Simulation summary

r²SCAN run on wurtzite AlSb (P63mc), carriers: holes, per-atom: 0.05 finished: superconducting temperature with 0.05 holes per atom in r2SCAN = 0.0 K, superconducting temperature by anisotropic theory with 0.05 holes per atom in r2SCAN = 0.0 K, electron-phonon coupling λ with 0.05 holes per atom in r2SCAN = 0.22, logarithmic mean energy of the phonons that couple with 0.05 holes per atom in r2SCAN = 15.5 meV